First-principles data

H at the coincidence interface of Mo(110) with two sheets of graphene, 1 solute per 1.12 nm², 16:22 surface-cell coincidence, twist 6.2°, graphene strain -0.1% and -2.6% by r²SCAN+rVV10 (remark: not checked against measurements; an idealized interface, with no sites tried inside the graphene) -> free-surface segregation energy from an interstitial site in bulk Mo (negative if bound) (solute on the graphene fracture surface) 0.68 eV